Compound & Symmetry & System & Theory & Remark & Result \\
\hline
TaW2S4Se2 & Cm & sheet, 2 layers & HISS & doubtful & E_vac − E_F 5.71 eV \\
NiHfSi3 (100) surface & Cmmm & 5.8 Å film & vdW-DF2 & - & electronic DOS in a window of about ±0.2 eV centered on the Fermi energy 0.519 states/eV per atom \\
Cu3ZrHf (001) surface & Cmcm & 8.4 Å film & PET-MAD-S 1.6 (machine-learned potential) & - & surface formation energy 1.96 J/m2 \\
La5Ca3Se8 & R-3m & - & WC & - & electronic DOS in a window of about ±0.4 eV centered on the Fermi energy 0.476 states/eV per atom \\
γ-MoC & - & substitutional Bi on the Mo site, 1 in 18 & r²SCAN & - & length of lattice vector a 2.939 Å; length of lattice vector c 2.835 Å; average bond length at the dopant site (6 nearest neighbors) 2.405 Å; ΔV_atom/V_atom 2.583 % \\
Zr4CN3 (110) surface & P4/mmm & 4.6 Å film & r²SCAN & - & surface formation energy 1.67 J/m2 \\
W4VTa3 (110) surface & P4/mmm & 9.0 Å film & GGA-PBEsol & - & surface formation energy 3.10 J/m2 \\
Hg2SeTe (010) surface & Pmn21 & 9.0 Å film & GW (G₀W₀@PBE) & - & calculated lowest direct band-gap energy E_dir 1.251 eV \\
Zr4Pd2BiSb5 & I-42m & - & r²SCAN & - & cell volume per atom 22.9 A^3/atom \\
zinc-blende InAs & F-43m & Hf substituting for In, 1 in 27 & r²SCAN & - & length of lattice vector a 6.120 Å; average bond length at the dopant site (4 nearest neighbors) 2.600 Å; ΔV_atom/V_atom 0.610 % \\
Sn3InSe4 & P4/mmm & - & PET-OMat-S (machine-learned potential) & without LO-TO splitting & ω_max(Γ) 133 cm-1 \\
Pt7Cu & Fm-3m & Zr substituting for Cu, 1 in 4 & vdW-DF3-opt2 & doubtful & electronic DOS in a window of about ±0.4 eV centered on the Fermi energy 1.091 states/eV per atom \\
Ir2La3Ca2 (110) surface & C2/m & 11.2 Å film & r²SCAN & - & average nearest-neighbor distance 2.801 Å; separation of the film's two opposite outermost atomic planes 9.971 Å; minimum interatomic distance 2.636 Å \\
AgIrMoW (001) surface & Pmma & 9.8 Å film & HSEsol & - & E_vac − E_F 4.24 eV \\
Co4Zr2HfSi4 & Imm2 & - & MACE-MPA-0 (machine-learned potential) & - & transverse elastic wave velocity in the polycrystal 3.865 km s⁻¹; θ_D from the mean sound velocity 528.0 K \\
Co4W3NbGe4 & Pm & - & SevenNet-0 (machine-learned potential) & - & G_H 35.31 GPa; aggregate Young's modulus Y (VRH) 100.5 GPa; highest Γ-point phonon frequency of the simulation cell 277.4 cm-1; ν (Hill average) 0.423; polycrystalline longitudinal sound velocity 4.747 km s⁻¹; transverse elastic wave velocity in the polycrystal 1.734 km s⁻¹ \\
AgZrHf (100) surface & P4/nmm & 7.7 Å film & HSE & doubtful: it includes the strain energy of another functional's geometry & surface formation energy 1.69 J/m2 \\
BiCrS3 & P-1 & - & r²SCAN & - & largest single-site spin moment (m_max) 2.962 μ_B \\
Zn2CdInGa2 & P4mm & - & HSE & - & calculated electronic band gap 0.00 eV \\
Zn2SeTe & I-42d & - & GGA-PBEsol & - & CBM effective mass 0.09 m0 \\
CoNaK2N6O12 & Fm-3 & neutral H interstitial, 44-atom cell, from the pure elements & HSE & - & formation energy E_f 0.66 eV \\
SnZnCo & - & slab model of the (100) surface, about 10 Å thick (on the ordered crystal's own axes), with Fe for the outermost Co & r²SCAN & doubtful & net spin moment 0.48 Bohr magnetons per atom \\
V2Hf2C3 (001) surface & C2/m & 5.0 Å film & r²SCAN & - & E_vac − E_F 4.01 eV \\
MnIr2Ni6 & P-1 & (001) surface, 10.8 Å film & HSE & not the ground state & net spin moment 1.11 Bohr magnetons per atom \\